Bis(cyclopentadienyl)nickel adsorbed on clean Ru(0001) surface (cell footprint 1.01 nm²) was studied in transition-state theory on rev-vdW-DF2//r2SCAN+rVV10 (remark: this method missed its lab check on desorption; crowded by its periodic images; the adsorbed molecule has a nearly broken bond), where its Arrhenius Ea for molecular desorption at 250 °C equals 3.93 eV, its log10 of the molecular desorption rate constant in s⁻¹ at 150 °C equals -28.2, its log10 of the molecular desorption rate constant in s⁻¹ at 250 °C equals -19.2, its log10 of the molecular desorption rate constant in s⁻¹ at 350 °C equals -13.2 and its log10 of the molecular desorption rate constant in s⁻¹ at 450 °C equals -8.8. Methanethiol adsorbed on amorphous SiO2 surface bearing 4.1 OH groups per nm² (cell footprint 1.45 nm²) was studied in transition-state theory on ωB97M-V//r2SCAN+rVV10 (remark: not checked against measurements; one patch of a glass that a learned potential made; the slab has a lower form), where its Arrhenius Ea for molecular desorption at 250 °C equals 0.54 eV, its log10 of the molecular desorption rate constant in s⁻¹ at 150 °C equals 9.1, its log10 of the molecular desorption rate constant in s⁻¹ at 250 °C equals 10.4, its log10 of the molecular desorption rate constant in s⁻¹ at 350 °C equals 11.2 and its log10 of the molecular desorption rate constant in s⁻¹ at 450 °C equals 11.8. MoOCl4 adsorbed on a full inhibitor layer of (dimethylamino)trimethylsilane (bound by SiMe3(NMe2) + H* → SiC3H9* + C2H7N; 2.7 per nm²) on amorphous Al2O3 surface bearing 7.2 OH groups per nm² (cell footprint 1.11 nm²) was studied in transition-state theory on rev-vdW-DF2//r2SCAN+rVV10 (remark: not checked against measurements; one patch of a glass that a learned potential made; the slab has a lower form; with estimated vibrations), where its Arrhenius Ea for molecular desorption at 400 °C equals 0.47 eV, its log10 of the molecular desorption rate constant in s⁻¹ at 250 °C equals 12.0 and its log10 of the molecular desorption rate constant in s⁻¹ at 400 °C equals 13.1. MoCl5 adsorbed on a full inhibitor layer of 1-hexyne (bound by BuCCH → C6H9* + ½ H2; 5.4 per nm²), less one molecule per cell, on clean W(110) surface (cell footprint 1.48 nm²) was studied in transition-state theory on optB88-vdW//r2SCAN+rVV10 (remark: not checked against measurements; the adsorbed precursor is ionized, so this holds only at about one per cell; with estimated vibrations), where its Arrhenius Ea for molecular desorption at 400 °C equals 1.16 eV, its log10 of the molecular desorption rate constant in s⁻¹ at 250 °C equals 5.6, its log10 of the molecular desorption rate constant in s⁻¹ at 400 °C equals 8.2 and its log10 of the molecular desorption rate constant in s⁻¹ at 550 °C equals 9.7. Within transition-state theory on optB88-vdW//r2SCAN+rVV10, tricarbonyl(cycloheptatriene)molybdenum adsorbed on clean (100) surface of TiN (cell footprint 1.16 nm²) (remark: not checked against measurements; the adsorbed molecule has a nearly broken bond) is found to have an Arrhenius Ea for molecular desorption at 250 °C of 2.06 eV, a log10 of the molecular desorption rate constant in s⁻¹ at 150 °C of -5.2, a log10 of the molecular desorption rate constant in s⁻¹ at 250 °C of -0.4, a log10 of the molecular desorption rate constant in s⁻¹ at 350 °C of 2.7 and a log10 of the molecular desorption rate constant in s⁻¹ at 450 °C of 5.0. Within transition-state theory on ωB97M-V//r2SCAN+rVV10, N,N-dimethylaniline adsorbed on amorphous Si3N4 with 4.3 NH2 and 4.3 NH per 100 Å² of surface (cell footprint 1.16 nm²) (remark: not checked against measurements; one patch of a glass that a learned potential made; the reference surface relaxed to a lower form; the slab has a lower form) is found to have an Arrhenius Ea for molecular desorption at 250 °C of 0.79 eV, a log10 of the molecular desorption rate constant in s⁻¹ at 150 °C of 8.1, a log10 of the molecular desorption rate constant in s⁻¹ at 250 °C of 9.9, a log10 of the molecular desorption rate constant in s⁻¹ at 350 °C of 11.1 and a log10 of the molecular desorption rate constant in s⁻¹ at 450 °C of 11.9. Bis(dimethylamino)dimethylsilane adsorbed on Cu2O(100) with 5.6 bridging OH per nm² (a model of copper's native oxide) (1.43 nm² cell) was studied in transition-state theory on optB88-vdW//r2SCAN+rVV10 (remark: not checked against measurements), where its Arrhenius Ea for molecular desorption at 250 °C equals 1.01 eV, its log10 of the molecular desorption rate constant in s⁻¹ at 150 °C equals 7.3, its log10 of the molecular desorption rate constant in s⁻¹ at 250 °C equals 9.6, its log10 of the molecular desorption rate constant in s⁻¹ at 350 °C equals 11.1 and its log10 of the molecular desorption rate constant in s⁻¹ at 450 °C equals 12.2. Within transition-state theory on HSE06-D3(BJ)//r2SCAN+rVV10, bis(tert-butylimido)bis(dimethylamido)molybdenum adsorbed on amorphous Ta2O5 surface bearing 4.7 OH groups per nm² (cell footprint 1.27 nm²) (remark: not checked against measurements; a lower, reacted state exists; crowded by its periodic images; one patch of a glass that a learned potential made; the slab has a lower form) is found to have an Arrhenius Ea for molecular desorption at 250 °C of 1.92 eV, a log10 of the molecular desorption rate constant in s⁻¹ at 150 °C of -1.0, a log10 of the molecular desorption rate constant in s⁻¹ at 250 °C of 3.3, a log10 of the molecular desorption rate constant in s⁻¹ at 350 °C of 6.3 and a log10 of the molecular desorption rate constant in s⁻¹ at 450 °C of 8.4. Within transition-state theory on optB88-vdW//r2SCAN+rVV10, tetrakis(dimethylamido)hafnium adsorbed on a full inhibitor layer of pyrrole (bound by pyrrole + OH* → C4H4N* + H2O; 3.3 per nm²), less one molecule per cell, on amorphous HfO2 surface bearing 6.7 OH groups per nm² (cell footprint 1.19 nm²) (remark: not checked against measurements; one patch of a glass that a learned potential made; with estimated vibrations) is found to have an Arrhenius Ea for molecular desorption at 250 °C of 1.30 eV, a log10 of the molecular desorption rate constant in s⁻¹ at 150 °C of 3.6, a log10 of the molecular desorption rate constant in s⁻¹ at 250 °C of 6.6 and a log10 of the molecular desorption rate constant in s⁻¹ at 350 °C of 8.6. PH3 adsorbed on bare (100)-oriented Si0.5Ge0.5 surface reconstructed into a p(2×2) pattern of tilted dimers (cell footprint 1.22 nm²) was studied in transition-state theory on optB88-vdW//r2SCAN+rVV10 (remark: not checked against measurements; one random arrangement of the alloy), where its Arrhenius Ea for molecular desorption at 250 °C equals 0.95 eV, its log10 of the molecular desorption rate constant in s⁻¹ at 150 °C equals 4.4, its log10 of the molecular desorption rate constant in s⁻¹ at 250 °C equals 6.6, its log10 of the molecular desorption rate constant in s⁻¹ at 350 °C equals 8.0 and its log10 of the molecular desorption rate constant in s⁻¹ at 450 °C equals 9.0.